- hexagonal CaCuBi (space group No. 186): MACE-MPA-0 (machine-learned potential) lowest optical phonon frequency at Γ (imaginary shown as negative) 58.44 1/cm
- trigonal HgZn3S3Te (space group No. 156): DFT (PBEsol) lowest optical phonon frequency at Γ (imaginary shown as negative) 29.61 1/cm
- In3BiTe (space group P21/m): DFT (PBEsol) lowest optical phonon frequency at Γ (imaginary shown as negative) 20.20 1/cm
- tetragonal YZrN2 (space group No. 123): PET-OMat-S (machine-learned potential) lowest optical phonon frequency at Γ (imaginary shown as negative) 195.7 1/cm